Simulation summary

Task: estimate the r2SCAN meta-GGA result for LaPtAuAl2 in P4/nmm.
Answer: C11 168 GPa, C12 69.1 GPa, C13 98.0 GPa, C33 165 GPa, C44 41.8 GPa and C66 13.5 GPa

Task: estimate the r2SCAN meta-GGA result for Sr2InAlS5 in Cmc2_1.
Answer: C44 25.2 GPa, C55 36.4 GPa and C66 32.6 GPa

Q: What does r2SCAN+rVV10 give for EuGeS3 in P-1?
A: The C24 is 6.1 GPa, the C25 is 0.3 GPa, the C26 is -6.7 GPa, the C34 is 2.9 GPa, the C35 is 7.5 GPa and the C36 is -2.1 GPa.

Task: estimate the r2SCAN meta-GGA result for CrMnAl24 in C2/m.
Answer: C44 68.7 GPa, C55 60.8 GPa, C66 68.2 GPa, C15 -0.6 GPa, C25 0.8 GPa and C35 -0.1 GPa

Q: What does r2SCAN meta-GGA give for Sc3Ag4Si4 in Immm?
A: The C11 is 77.6 GPa, the C12 is 90.0 GPa, the C13 is 65.4 GPa, the C22 is 192 GPa, the C23 is 90.6 GPa and the C33 is 179 GPa.

Task: estimate the r2SCAN meta-GGA result for Ba2CuTaO6 in Fm-3m.
Answer: C11 242 GPa, C12 107 GPa and C44 104 GPa

Q: What does r2SCAN meta-GGA give for Rb2Se2O7 in C2/c?
A: The C44 is 8.4 GPa, the C55 is 9.8 GPa, the C66 is 7.2 GPa, the C15 is -4.5 GPa, the C25 is -4.8 GPa and the C35 is 0.3 GPa.

Q: What does r2SCAN+rVV10 give for bromobenzeneboronic acid in P-1?
A: The C11 is 31.7 GPa, the C12 is 6.9 GPa, the C13 is 9.2 GPa, the C22 is 39.0 GPa, the C23 is 12.0 GPa and the C33 is 14.0 GPa.

Q: What does r2SCAN meta-GGA give for Ca3Zn11 in Immm?
A: The C44 is 29.1 GPa, the C55 is 36.3 GPa and the C66 is 43.1 GPa.

Q: What does r2SCAN meta-GGA give for FeGa4Al in I4/mcm?
A: The C11 is 157 GPa, the C12 is 51.0 GPa, the C13 is 47.8 GPa, the C33 is 175 GPa, the C44 is 40.0 GPa and the C66 is 60.9 GPa.

Task: estimate the r2SCAN+rVV10 result for Ba3Pt2Bi4 in C2/m.
Answer: C11 64.2 GPa, C12 40.5 GPa, C13 27.3 GPa, C22 103 GPa, C23 30.9 GPa and C33 79.7 GPa

Q: What does r2SCAN meta-GGA give for Ca4N2Se in Cmcm?
A: The C11 is 144 GPa, the C12 is 28.7 GPa, the C13 is 32.9 GPa, the C22 is 119 GPa, the C23 is 53.5 GPa and the C33 is 116 GPa.

Task: estimate the r2SCAN+U result for BaMnB2O5 in P2_1/c.
Answer: C46 2.7 GPa

Q: What does r2SCAN meta-GGA give for BaFe2OS2 in Pmmn?
A: The C44 is 25.5 GPa, the C55 is 32.1 GPa and the C66 is 34.3 GPa.

Q: What does r2SCAN meta-GGA give for Ca2AuIn8 in P4/mmm?
A: The C11 is 79.0 GPa, the C12 is 25.7 GPa, the C13 is 37.8 GPa, the C33 is 71.6 GPa, the C44 is 20.6 GPa and the C66 is 16.6 GPa.

Task: estimate the r2SCAN+rVV10 result for Ba6Te5S in C2/m.
Answer: C44 28.1 GPa, C55 28.3 GPa, C66 20.4 GPa, C15 -11.0 GPa, C25 10.9 GPa and C35 -0.1 GPa

Task: estimate the r2SCAN meta-GGA result for NiInSb in F-43m.
Answer: C11 155 GPa, C12 63.4 GPa and C44 33.2 GPa

Q: What does r2SCAN+rVV10 give for La4BiAsSe2 in P2/m?
A: The C46 is 23.1 GPa.

Task: estimate the r2SCAN meta-GGA result for Zr2RuGa3 in P6_3/mmc.
Answer: C11 239 GPa, C12 96.1 GPa, C13 102 GPa, C33 288 GPa and C44 112 GPa

Q: What does r2SCAN meta-GGA give for maleevite (BaSi2B2O8)?
A: The C11 is 83.6 GPa, the C12 is 50.3 GPa, the C13 is 16.9 GPa, the C22 is 223 GPa, the C23 is 71.6 GPa and the C33 is 197 GPa.

Task: estimate the r2SCAN meta-GGA result for Sc2Cu2P3 in C2/m.
Answer: C44 72.0 GPa, C55 73.9 GPa, C66 45.1 GPa, C15 -8.8 GPa, C25 3.7 GPa and C35 -24.0 GPa

Q: What does r2SCAN+U give for Sr3LaTi2O8 in P1?
A: The C45 is -0.2 GPa, the C46 is -6.1 GPa and the C56 is 9.2 GPa.

Task: estimate the r2SCAN meta-GGA result for BaAgF5 in P-1.
Answer: C44 12.1 GPa, C55 15.1 GPa, C66 25.6 GPa, C14 -4.0 GPa, C15 4.6 GPa and C16 7.0 GPa

Task: estimate the r2SCAN+rVV10 result for BaCu2Te2Se6 in P-1.
Answer: C45 -6.3 GPa, C46 -2.6 GPa and C56 4.0 GPa